{"compound": "In14GaBi", "space_group": "P4/mmm", "method": "r2SCAN", "In 5s PDOS at E_F (states/eV/In atom)": 0.13, "In 5p PDOS at E_F (states/eV/In atom)": 0.28, "Ga 4s PDOS at E_F (states/eV/Ga atom)": 0.13, "Ga 4p PDOS at E_F (states/eV/Ga atom)": 0.37, "Bi 6s PDOS at E_F (states/eV/Bi atom)": 0.040, "Bi 6p PDOS at E_F (states/eV/Bi atom)": 0.46}
{"compound": "monoclinic Pd6 Pt1 Ti2", "space_group": "C2/m, monoclinic", "method": "r2SCAN", "Ti 3d PDOS at E_F (states/eV/Ti atom)": 1.40, "Pd 4d PDOS at E_F (states/eV/Pd atom)": 0.33, "Pt 5d PDOS at E_F (states/eV/Pt atom)": 0.33}
{"compound": "trigonal Ag2 Cs3 F9 Hg1", "space_group": "P-3m1, trigonal", "method": "r2SCAN", "Ag 4d PDOS at E_F (states/eV/Ag atom)": 0.31, "Hg 5d PDOS at E_F (states/eV/Hg atom)": 0.044, "F 2p PDOS at E_F (states/eV/F atom)": 0.056}
{"compound": "cubic Au1 In1 Ni1 Pd1", "space_group": "F-43m, cubic", "method": "r2SCAN", "Ni 3d PDOS at E_F (states/eV/Ni atom)": 0.79, "Pd 4d PDOS at E_F (states/eV/Pd atom)": 0.26, "Au 5d PDOS at E_F (states/eV/Au atom)": 0.10, "In 5s PDOS at E_F (states/eV/In atom)": 0.060, "In 5p PDOS at E_F (states/eV/In atom)": 0.40}
{"compound": "hexagonal C1 Pt1 V2", "space_group": "P6_3/mmc, hexagonal", "method": "r2SCAN", "V 3d PDOS at E_F (states/eV/V atom)": 0.81, "Pt 5d PDOS at E_F (states/eV/Pt atom)": 0.44, "C 2p PDOS at E_F (states/eV/C atom)": 0.044}
{"compound": "trigonal ordered Ba0.5Ca0.5PdP", "space_group": "P-3m1, trigonal", "method": "r2SCAN", "Ba 5d PDOS at E_F (states/eV/Ba atom)": 0.25, "Ca 3d PDOS at E_F (states/eV/Ca atom)": 0.25, "Pd 4d PDOS at E_F (states/eV/Pd atom)": 0.52, "P 3p PDOS at E_F (states/eV/P atom)": 0.85}
{"compound": "rhombohedral In1 S8 Ti4", "space_group": "R-3m, rhombohedral", "method": "r2SCAN", "In 5s PDOS at E_F (states/eV/In atom)": 0.057, "In 5p PDOS at E_F (states/eV/In atom)": 0.039, "Ti 3d PDOS at E_F (states/eV/Ti atom)": 0.83, "S 3p PDOS at E_F (states/eV/S atom)": 0.073}
{"compound": "tetragonal Al1 Cr1 Fe14", "space_group": "P4/mmm, tetragonal", "method": "r2SCAN", "Cr 3d PDOS at E_F (states/eV/Cr atom)": 0.64, "Fe 3d PDOS at E_F (states/eV/Fe atom)": 0.53, "Al 3p PDOS at E_F (states/eV/Al atom)": 0.25}